## zinc monoxide, Re_Zn, charge +2, spin 3/2, about Cs symmetry
HSE results
spin population summed over all O atoms: 0.65 electrons
spin population summed over all Re atoms: 2.25 electrons
spin population summed over all Zn atoms: 0.10 electrons

## monoclinic zirconium(IV) oxide, Pt_Zr, charge +1, spin 1/2, about C1 symmetry
DD-PBE0 on HSE06 geometries results
spin population summed over all O atoms: 0.72 electrons
spin population summed over all Pt atoms: 0.29 electrons
spin population summed over all Zr atoms: -0.01 electrons

## alpha-quartz silicon(IV) oxide, Sn_Si-Sn_Si complex, charge -1, spin 1/2, about C1 symmetry
DD-PBE0 on HSE06 geometries results
remark: a lower, rearranged state exists
spin population summed over all O atoms: 0.61 electrons
spin population summed over all Si atoms: 0.01 electrons
spin population summed over all Sn atoms: 0.38 electrons

## diamond cubic Si [Fd-3m], Se on Si's site next to interstitial O, charge +1, spin 1/2, about Cs symmetry
DD-PBE0 on HSE06 geometries results
remark: probably depends on the cell's size
spin population summed over all O atoms: 0.01 electrons
spin population summed over all Se atoms: 0.03 electrons
spin population summed over all Si atoms: 0.96 electrons